Simulation summary

Crystal  Case  Method  QTAIM charge of the B atom with the defect in the +3 charge state [e]  QTAIM charge of the B atom with the defect in the -1 charge state [e]
polar orthorhombic ZrO2  interstitial B atom (B(i))  r²SCAN  2.39  0.39